Calculated properties

| Formula | Space group | System | Theory | Remark | Substitution energy [eV] |
|---|---|---|---|---|---|
| 2H-BaNiO₃ | - | Rh_Ni, 1 in 6 | r²SCAN | doubtful | 0.82 |
| intermetallic Pt₂Al | Fm3̄m, #225 | Cu_Pt, 1 in 16 | HSE | - | 1.24 |
| intermetallic Ru₃Sn₇ | Im3̄m, #229 | Cu_Sn (7-fold site), 1 in 28 | DFT-LDA | doubtful: it includes the strain energy of another functional's geometry | 2.25 |
| B2 TiCo | Pm3̄m, #221 | Pd_Ti, 1 in 16 | GGA-PBEsol | - | -0.27 |
| intermetallic Sr₃In₇Ga₄ | P1̄, #2 | Hg_In (5-fold site), 1 in 14 | PET-MAD-S 1.6 (machine-learned potential) | - | -0.01 |
| intermetallic Y₃Ru₃Zn₈ | C2/m, #12 | Mn_Ru (8-fold site), 1 in 6 | PET-OMat-S (machine-learned potential) | - | -0.19 |
| intermetallic YNiSn | P31m, #157 | As_Sn, 1 in 9 | GGA-PBEsol | - | -0.20 |
| intermetallic SrCu₃ | R3̄m, #166 | Ag_Cu (site 1 of 2), 1 in 24 | r²SCAN | - | 0.09 |
| ordered CdGe₀.₅Si₀.₅P₂ | I4̄, #82 | S_P, 1 in 20 | r²SCAN | - | 0.31 |
| calcium yttrium silver sulfide CaYAgS₃ | C2/m, #12 | Te_S (next to 4 Ag and 2 Y), 1 in 18 | HSE | doubtful: it includes the strain energy of another functional's geometry | 1.13 |
| Si5GeSn4 | I-4m2 | B substituting for Si (site 3 of 3), 1 in 15 | PET-MAD-S 1.6 (machine-learned potential) | - | 1.00 |
| intermetallic Ca₂Zn₇Al | P4̄m2, #115 | Sc_Ca, 1 in 8 | GGA-PBEsol | - | 0.11 |
| VIr3 | Pm-3m | W substituting for V, 1 in 8 | OFR2 | doubtful: it includes the strain energy of another functional's geometry | 0.77 |
| tantalum iron sulfide Ta₃FeS₆ | P6₃22, #182 | Mn_Fe, 1 in 4 | PET-OMat-S (machine-learned potential) | - | -0.67 |
| cesium molybdenum sulfide CsMo₃S₃ | P6₃/m, #176 | Ti_Mo, 1 in 12 | SOGGA | - | -0.51 |
| 2H-NbSe₂ | P6₃/mmc, #194 | O_Se, 1 in 16 | rVV10 | - | -2.21 |
| tetragonal GeO₂ | - | Ta_Ge, 1 in 16 | r²SCAN | doubtful | -1.94 |
| Sr3Sc2Cu2O5Se2 | I4/mmm | Bi substituting for Se, 1 in 4 | HSE | doubtful: it includes the strain energy of another functional's geometry | 2.87 |
| CuGe₂As₃ | Cc, #9 | Al_Ge (site 1 of 2), 1 in 12 | r2SCAN+D3(BJ)-ATM | - | -0.92 |
| ordered In₀.₇₅Ga₀.₂₅As₀.₅Sb₀.₅ | Pmm2, #25 | Sn_Sb, 1 in 8 | PET-MAD-S 1.6 (machine-learned potential) | - | 0.88 |
| LuWO₄Cl | P1̄, #2 | Te_Cl, 1 in 4 | HSE | doubtful: it includes the strain energy of another functional's geometry | 3.27 |
| indium gallium aluminum antimonide In₃Ga₃AlSb₇ | Cm, #8 | Sn_In (site 2 of 3), 1 in 9 | r2SCAN+rVV10 | doubtful: the k-mesh, or the interpolation on it, may be too coarse | 0.85 |
| intermetallic MgCo₆Zn₆ | C2/m, #12 | Rh_Co (site 1 of 2), 1 in 12 | r²SCAN | doubtful: it includes the strain energy of another functional's geometry | -0.43 |
| lithium ytterbium sulfide LiYbS₂ | R3̄m, #166 | Te_S, 1 in 14 | DFT-LDA | doubtful: it includes the strain energy of another functional's geometry | 1.97 |